Mo deposition on Mo(110) by thermal ALD (first pulse Mo((CH3)3CN)2(N(CH3)2)2, second pulse B2H6), doses: 10 Pa for 2 s then 100 Pa for 10 s, with 5 s purges
functional: a mean-field microkinetic model on optB88-vdW//rev-vdW-DF2 (worse than guessing on published processes)
remark: this model missed its lab check; the model has no sink for the precursor's carbon, so any that stays limits growth; saturation is unsure, as dense layers rebuild the surface; no growth of Mo, with solid B favoured; that may be false, as this functional puts deposition too far uphill
net Mo loading per cycle at T = 200 °C: 0.00 atoms/nm²
net Mo loading per cycle at T = 300 °C: 0.00 atoms/nm²
net Mo loading per cycle at T = 400 °C: 0.00 atoms/nm²